Calculated properties

Calculations on monoclinic Ta3Mo2WB6 [C2, #5] with r2SCAN meta-GGA yield a lattice constant a of 7.022 Å, a lattice constant b of 8.552 Å, a lattice constant c of 4.486 Å, a density of 12.65 g/cm³, a mean distance to the nearest neighbour of 2.111 Å and a β of the conventional cell of 106.7 °.
With r2SCAN+D3(BJ), we obtain for orthorhombic SiSSe [Ima2, #46] (+2% biaxial strain in the (010) plane) an energy relative to the unstrained cell of 3.552 meV/atom and a mean in-plane stress, positive in tension of 1.079 GPa.